Fe on the Mo site (FeMo) (next to 8 Mo) in WMo3 [Fm-3m] (1 in every 24 substituted) was studied in r2SCAN (remark: doubtful: the moment doesn't fit the electron count, so bands are partly filled on this k-mesh), where its net magnetic moment of the simulation cell (spin only) equals 3.631 μB and its highest spin magnetic moment among all atomic sites equals 3.090 μB. Within LDA, a neutral Si vacancy (site 3 of 7) in Si13C [Imm2] (28-atom cell) (remark: doubtful) is found to have a net magnetic moment of the simulation cell (spin only) of 0.370 μB and a highest spin magnetic moment among all atomic sites of 0.078 μB. Within PBEsol, V substituting for Hf in NaBiHf2O6 [C2/m] (1 in 6) is found to have a net magnetic moment of the simulation cell (spin only) of 1 μB. Mn on the Cu site (MnCu) in triclinic CuWO4 [P-1] (1 in every 4 substituted) was studied in r2SCAN+rVV10 (remark: not the ground state; doubtful: the moment doesn't fit the electron count, so bands are partly filled on this k-mesh), where its net magnetic moment of the simulation cell (spin only) equals 6.636 μB and its highest spin magnetic moment among all atomic sites equals 3.695 μB. A neutral Zn monovacancy (VZn) (site 1 of 3) in Mg2Zn3S4Se [Imm2] (supercell of 30 atoms) was studied in r2SCAN+D4, where its net magnetic moment of the simulation cell (spin only) equals 2 μB and its highest spin magnetic moment among all atomic sites equals 0.313 μB. Cl on the S site (ClS) (site 1 of 5) in Cd2Zn5S5Te2 [R3m] (1 in every 15 substituted) was studied in HSE06 (remark: doubtful), where its net magnetic moment of the simulation cell (spin only) equals 0.000 μB and its highest spin magnetic moment among all atomic sites equals 0.000 μB. Within LDA, neutral interstitial O (O_{i}) in BaSr2O [Fd-3m] (supercell of 32 atoms) (remark: doubtful) is found to have a net magnetic moment of the simulation cell (spin only) of 0.285 μB and a highest spin magnetic moment among all atomic sites of 0.025 μB. A neutral S monovacancy (v_{S}) (next to 2 Mo and 1 Nb) in Nb2MoVS8 [Pmm2] (supercell of 24 atoms) was studied in HSE06+D3(BJ), where its net magnetic moment of the simulation cell (spin only) equals 4.223 μB and its highest spin magnetic moment among all atomic sites equals 1.425 μB. Within HSE06, N on the O site (NO) (site 1 of 4) in Cu4Ga3AlO8 [P-3m1] (3.12% N substitution) (remark: doubtful) is found to have a net magnetic moment of the simulation cell (spin only) of 0.500 μB and a highest spin magnetic moment among all atomic sites of 0.160 μB. La on the Ta site (LaTa) in wolframite-type GaTaO4 [P2/c] (1 in every 8 substituted) was studied in r2SCAN-L, where its net magnetic moment of the simulation cell (spin only) equals 2 μB and its highest spin magnetic moment among all atomic sites equals 0.371 μB. Within r2SCAN, Cr on the Si site (CrSi) in Al2SiO5 [Pnnm] (1 in every 4 substituted) is found to have a net magnetic moment of the simulation cell (spin only) of 2 μB and a highest spin magnetic moment among all atomic sites of 1.642 μB. Within LDA, Nb on the Mg site (NbMg) in Mg2SiO4 [I4_1/amd] (1 in every 8 substituted) (remark: doubtful: the moment doesn't fit the electron count, so bands are partly filled on this k-mesh) is found to have a net magnetic moment of the simulation cell (spin only) of 2.253 μB and a highest spin magnetic moment among all atomic sites of 1.578 μB. A neutral Yb vacancy in Yb2RuH6 [Fm-3m] (36-atom cell) was studied in SCAN+rVV10 (remark: 4f levels left out; 4f moments left out), where its net magnetic moment of the simulation cell (spin only) equals 2 μB and its highest spin magnetic moment among all atomic sites equals 0.439 μB. Within r2SCAN+rVV10, Fe on the In site (FeIn) (site 1 of 3) in In7Te10 [R32] (1 in every 14 substituted) is found to have a net magnetic moment of the simulation cell (spin only) of 5 μB and a highest spin magnetic moment among all atomic sites of 3.609 μB. Pb substituting for Al in CsAlSe2 [Ama2] (1 in 8) was studied in r2SCAN+rVV10, where its net magnetic moment of the simulation cell (spin only) equals 1 μB and its highest spin magnetic moment among all atomic sites equals 0.213 μB. Br on the S site (BrS) (site 2 of 3) in BeY3CrS7 [P6_3] (1 in every 14 substituted) was studied in PBEsol+SOC (remark: not the ground state), where its net magnetic moment of the simulation cell (spin only) equals 6.977 μB, its highest spin magnetic moment among all atomic sites equals 3.225 μB and its largest absolute orbital contribution to an atom's magnetic moment equals 0.016 μB. A neutral Co monovacancy (VCo) in Rh7Co [Fm-3m] (supercell of 32 atoms) was studied in PBEsol (remark: not the ground state; doubtful), where its net magnetic moment of the simulation cell (spin only) equals 10.74 μB. Within r2SCAN+rVV10, Au substituting for Hf in 1T-HfS2 [P-3m1] (1 in 9) is found to have a net magnetic moment of the simulation cell (spin only) of 1 μB and a highest spin magnetic moment among all atomic sites of 0.227 μB. Within r2SCAN+rVV10, Mo on the Sn site (MoSn) in rock-salt SnSe (1 in every 16 substituted) (remark: doubtful: the moment doesn't fit the electron count, so bands are partly filled on this k-mesh) is found to have a net magnetic moment of the simulation cell (spin only) of 3.417 μB and a highest spin magnetic moment among all atomic sites of 2.575 μB. The neutral H interstitial (H_{i}) in MnWO4 [Cmcm] (supercell of 36 atoms) was studied in PBEsol (remark: not the ground state), where its net magnetic moment of the simulation cell (spin only) equals 29 μB and its highest spin magnetic moment among all atomic sites equals 4.155 μB. Within MS1, Bi on the Te site (BiTe) (site 5 of 7) in Be3Zn4Te7 [R3m] (3.57% Bi substitution) (remark: doubtful: the moment doesn't fit the electron count, so bands are partly filled on this k-mesh) is found to have a net magnetic moment of the simulation cell (spin only) of 0.555 μB and a highest spin magnetic moment among all atomic sites of 0.112 μB. Within r2SCAN0, Ru substituting for In (site 2 of 3) in In2AlP3 [C2] (1 in 16) is found to have a net magnetic moment of the simulation cell (spin only) of 1 μB and a highest spin magnetic moment among all atomic sites of 0.567 μB. Within r2SCAN+rVV10, Zn substituting for Cu in Cu2FeSnS4 [I-42m] (1 in 8) (remark: not the ground state) is found to have a net magnetic moment of the simulation cell (spin only) of 15.05 μB and a highest spin magnetic moment among all atomic sites of 3.263 μB. A neutral In monovacancy (VIn) in InAl3P4 [Cm] (supercell of 48 atoms) was studied in PBEsol+SOC (remark: doubtful: the moment doesn't fit the electron count, so bands are partly filled on this k-mesh), where its net magnetic moment of the simulation cell (spin only) equals 1.748 μB, its highest spin magnetic moment among all atomic sites equals 0.257 μB and its largest absolute orbital contribution to an atom's magnetic moment equals 0.001 μB.